Calculated properties

NiPdIn4 [P4/mmm, no. 123]
functional: SCAN+rVV10
ΔH_mix relative to PdIn2 (Fm-3m) and NiIn2 (Fm-3m): 2.051 meV atom⁻¹